Computed values

The reaction [C2H5O]* + Mo(CO)6 → [C2H5O]Mo(CO)5* + CO at a full inhibitor layer of ethanol (bound by EtOH + OH* → C2H5O* + H2O; 5.4 per nm²) on amorphous Al2O3 with 7.2 OH per nm² (1.11 nm² cell, gas at 10 Pa) was studied in transition-state theory on HSE06-D3(BJ)//r²SCAN+rVV10 (remark: not checked against measurements; one patch of a glass that a learned potential made; the slab has a lower form; with estimated vibrations), where its log10 of the net turnover frequency in s⁻¹ at 150 °C, neglecting competing reactions equals -15.9, its log10 of the net turnover frequency in s⁻¹ at 250 °C, neglecting competing reactions equals -12.9 and its log10 of the net turnover frequency in s⁻¹ at 350 °C, neglecting competing reactions equals -10.8. Within transition-state theory on rev-vdW-DF2//r²SCAN+rVV10, the reaction O-H* + RuO4 → O-RuO3(OH)* at a full inhibitor layer of HCOOH (bound by HCOOH + OH* → CHO2* + H2O; 4.1 per nm²), less one molecule per cell, on a-SiO2 with a surface OH coverage of 4.1 per nm² (1.45 nm² slab cell, gas phase at 10 Pa) (remark: not checked against measurements; one patch of a glass that a learned potential made; the product can fall back, so it assumes a further step that takes 1 s; the slab has a lower form; with estimated vibrations) is found to have a log10 of the net turnover frequency in s⁻¹ at 150 °C, neglecting competing reactions of -24.9, a log10 of the net turnover frequency in s⁻¹ at 250 °C, neglecting competing reactions of -22.4 and a log10 of the net turnover frequency in s⁻¹ at 350 °C, neglecting competing reactions of -20.8. Within transition-state theory on r²SCAN+rVV10, the reaction [C6H5N]H* + Hf(NMe2)4 → [C6H5N]Hf(NMe2)3* + HNMe2 (Hf(NMe2)4 = tetrakis(dimethylamido)hafnium) at a full inhibitor layer of aniline (bound by aniline → C6H6N* + ½ H2; 1.9 per nm²) on bare Ru(0001) (1.57 nm² cell, gas at 10 Pa) (remark: not checked against measurements; with estimated vibrations) is found to have a log10 of the net turnover frequency in s⁻¹ at 150 °C, neglecting competing reactions of 1.2, a log10 of the net turnover frequency in s⁻¹ at 250 °C, neglecting competing reactions of -0.3 and a log10 of the net turnover frequency in s⁻¹ at 350 °C, neglecting competing reactions of -1.3. Within transition-state theory on r²SCAN+rVV10, the reaction C4H10O3P* + H2 → BuPO3H2 + H* at a full inhibitor layer of butylphosphonic acid (bound by BuPO3H2 + OH* → PC4H10O3* + H2O; 3.3 per nm²) on a-HfO2 with a surface OH coverage of 6.7 per nm² (1.19 nm² slab cell, gas phase at 10 Pa) (remark: this method missed its lab check on layers' densities and losses; one patch of a glass that a learned potential made; the loss may only thin the layer) is found to have a log10 of the net turnover frequency in s⁻¹ at 150 °C, neglecting competing reactions of -34.8, a log10 of the net turnover frequency in s⁻¹ at 250 °C, neglecting competing reactions of -26.1, a log10 of the net turnover frequency in s⁻¹ at 350 °C, neglecting competing reactions of -20.2 and a log10 of the net turnover frequency in s⁻¹ at 450 °C, neglecting competing reactions of -16.0. The reaction MoCl5 → MoCl4* + Cl* at a full inhibitor layer of bis(dimethylamino)dimethylsilane (bound by SiMe2(NMe2)2 → SiC6H17N2* + ½ H2; 2.0 per nm²), less one molecule per cell, on clean (110) surface of molybdenum (1.54 nm² slab cell, gas phase at 10 Pa) was studied in transition-state theory on optB88-vdW//r²SCAN+rVV10 (remark: not checked against measurements; an upper limit; its electronic state is in doubt; other bonds change too; with estimated vibrations), where its log10 of the net turnover frequency in s⁻¹ at 250 °C, neglecting competing reactions equals 4.1, its log10 of the net turnover frequency in s⁻¹ at 400 °C, neglecting competing reactions equals 4.1 and its log10 of the net turnover frequency in s⁻¹ at 550 °C, neglecting competing reactions equals 4.0. The reaction [C2H3O2]* + MoF6 → F* + [C2H3O2]MoF5* at a full inhibitor layer of acetic acid (bound by AcOH → C2H3O2* + ½ H2; 7.4 per nm²), less one molecule per cell, on clean (110) surface of tungsten (1.48 nm² slab cell, gas phase at 10 Pa) was studied in transition-state theory on rev-vdW-DF2//r²SCAN+rVV10 (remark: not checked against measurements; each molecule is taken to wait as the bound ion; from a constrained structure, not a true saddle; its electronic state is in doubt; the adsorbed precursor is ionized, so this holds only at about one per cell; the final products' energy is unknown; with estimated vibrations), where its log10 of the net turnover frequency in s⁻¹ at 250 °C, neglecting competing reactions equals -18.7, its log10 of the net turnover frequency in s⁻¹ at 400 °C, neglecting competing reactions equals -12.4 and its log10 of the net turnover frequency in s⁻¹ at 550 °C, neglecting competing reactions equals -9.9. Within transition-state theory on optB88-vdW//r²SCAN+rVV10, the reaction Ru(dmbd)(CO)3 → RuC9H10O3(NH2)* (in which the surface's Si-N bond parts, with what it took from the surface in brackets; Ru(dmbd)(CO)3 = tricarbonyl(2,3-dimethylbutadiene)ruthenium) at a full inhibitor layer of acetic acid (bound by AcOH + NH2* → C2H3O2* + NH3; 4.3 per nm²), less one molecule per cell, on amorphous Si3N4 with 4.3 NH2 and 4.3 NH per nm² (1.16 nm² cell, gas at 10 Pa) (remark: not checked against measurements; an unconfirmed saddle; its edge-sharing tetrahedra may be unusually reactive; one patch of a glass that a learned potential made; the slab has a lower form; with estimated vibrations) is found to have a log10 of the net turnover frequency in s⁻¹ at 150 °C, neglecting competing reactions of -13.4, a log10 of the net turnover frequency in s⁻¹ at 250 °C, neglecting competing reactions of -11.5 and a log10 of the net turnover frequency in s⁻¹ at 350 °C, neglecting competing reactions of -10.9. The reaction HfCp(NMe2)3 → Hf(C5H5)(NMe2)2* + NMe2* (HfCp(NMe2)3 = (cyclopentadienyl)tris(dimethylamido)hafnium) at a full inhibitor layer of butylamine (bound by BuNH2 → C4H10N* + ½ H2; 6.1 per nm²), less one molecule per cell, on clean (111) surface of copper (1.48 nm² slab cell, gas phase at 10 Pa) was studied in transition-state theory on rev-vdW-DF2//r²SCAN+rVV10 (remark: not checked against measurements; a surface atom is drawn up, over an unknown barrier; from a constrained structure, not a true saddle; its electronic state is in doubt; the final products' energy is unknown; with estimated vibrations), where its log10 of the net turnover frequency in s⁻¹ at 150 °C, neglecting competing reactions equals -53.6, its log10 of the net turnover frequency in s⁻¹ at 250 °C, neglecting competing reactions equals -44.4 and its log10 of the net turnover frequency in s⁻¹ at 350 °C, neglecting competing reactions equals -38.2. The reaction [C6H5N]H* + Hf(NMe2)4 → [C6H5N]Hf(NMe2)3* + HNMe2 (Hf(NMe2)4 = tetrakis(dimethylamido)hafnium) at a full inhibitor layer of aniline (bound by aniline + OH* → C6H6N* + H2O; 3.8 per nm²), less one molecule per cell, on disordered RuO2/Ru(0001) with 3.8 OH nm⁻², a stand-in for ruthenium's native oxide (1.57 nm² slab cell, gas phase at 10 Pa) was studied in transition-state theory on rev-vdW-DF2//r²SCAN+rVV10 (remark: not checked against measurements; its electronic state is in doubt; one patch of a glass that a learned potential made; with estimated vibrations), where its log10 of the net turnover frequency in s⁻¹ at 150 °C, neglecting competing reactions equals -9.2, its log10 of the net turnover frequency in s⁻¹ at 250 °C, neglecting competing reactions equals -8.5 and its log10 of the net turnover frequency in s⁻¹ at 350 °C, neglecting competing reactions equals -7.9. Within transition-state theory on r²SCAN+rVV10, the reaction O-H* + RuCp2 → O-Ru(C5H5)* + CpH (RuCp2 = bis(cyclopentadienyl)ruthenium) on hydroxylated m-ZrO2(-111) surface (4.5 bridging OH/nm²) (1.33 nm² slab cell, gas phase at 10 Pa) (remark: this method missed its lab check on sticking probabilities; an upper limit) is found to have a log10 of the net turnover frequency in s⁻¹ at 150 °C, neglecting competing reactions of -14.3, a log10 of the net turnover frequency in s⁻¹ at 250 °C, neglecting competing reactions of -11.6, a log10 of the net turnover frequency in s⁻¹ at 350 °C, neglecting competing reactions of -9.8 and a log10 of the net turnover frequency in s⁻¹ at 450 °C, neglecting competing reactions of -8.5. The reaction [CH3S]* + Ru(EtCp)2 → EtCp* + [CH3S]Ru(EtCp) (Ru(EtCp)2 = bis(ethylcyclopentadienyl)ruthenium) at a full inhibitor layer of methanethiol (bound by MeSH → CH3S* + ½ H2; 6.2 per nm²) on clean TiN(100) (1.78 nm² slab cell, gas phase at 10 Pa) was studied in transition-state theory on optB88-vdW//r²SCAN+rVV10 (remark: not checked against measurements; from a constrained structure, not a true saddle; the final products' energy is unknown; with estimated vibrations), where its log10 of the net turnover frequency in s⁻¹ at 150 °C, neglecting competing reactions equals -62.7, its log10 of the net turnover frequency in s⁻¹ at 250 °C, neglecting competing reactions equals -50.9 and its log10 of the net turnover frequency in s⁻¹ at 350 °C, neglecting competing reactions equals -42.8.